Calculated properties

CGe$_8$Si$_3$ (space group Pm) / LDA / cell volume per atom 19.5 Å3/atom
AgRu$_3$Si$_2$ (space group P6/mmm) / GGA-PBEsol / calculated density 8.429 g/cm^3 / average nearest-neighbor distance 2.525 Å / unit-cell edge length a 5.365 Å / c-axis lattice parameter 3.693 Å / average distance from the Ag site to its 20 nearest neighbors 3.252 Å